Ni3TiO5 in P-1
functional: r²SCAN+U
volume: 10.0 Å³ per atom

orthorhombic yttrium copper iron oxide Y2CuFeO5 in #31
functional: r²SCAN+U
volume: 13.8 Å³ per atom